{"formula": "orthorhombic Ga2PdHf", "sg": "Pnma, no. 62", "case": "(100) facet, 16.3 Å thin film", "xc": "r2SCAN", "E_vac − E_F [eV]": 4.25}
{"formula": "tetragonal Ga2Pt4Sr", "sg": "P4_2/mnm, no. 136", "case": "(001) facet, 4.0 Å thin film", "xc": "HSE06", "E_vac − E_F [eV]": 3.87}
{"formula": "monoclinic NiIr2Ge4", "sg": "C2/m, no. 12", "case": "(110) facet, 10.1 Å thin film", "xc": "HSE06", "E_vac − E_F [eV]": 4.72}
{"formula": "tetragonal Ni2Si (dinickel silicide)", "sg": "P4/nmm, no. 129", "case": "(100) facet, 5.1 Å thin film", "xc": "HSE06", "E_vac − E_F [eV]": 4.64, "observed": "Ni2Si (Pnma): work function 4.9 eV"}
{"formula": "tetragonal ZnNbSc2", "sg": "P4/mmm, no. 123", "case": "(110) facet, 8.7 Å thin film", "xc": "r2SCAN", "E_vac − E_F [eV]": 3.83}
{"formula": "tetragonal Al2ZnW", "sg": "I-4m2, no. 119", "case": "(100) facet, 5.5 Å thin film", "xc": "PBEsol", "E_vac − E_F [eV]": 4.53}
{"formula": "Cr2As", "sg": "P4/nmm", "case": "(100) surface, 7.0 Å film", "xc": "r2SCAN", "E_vac − E_F [eV]": 4.19}
{"formula": "rhombohedral CaBaF2", "sg": "R-3m, no. 166", "case": "(10-10) facet, 3.8 Å thin film", "xc": "PBEsol", "E_vac − E_F [eV]": 2.52}